rhombohedral Au3Ni3Te8 in R-3m, rhombohedral by r²SCAN+rVV10 -> mean Bader basin volume (Ni) 12.5 Å³, mean Bader basin volume (Au) 26.4 Å³, mean Bader basin volume (Te) 28.6 Å³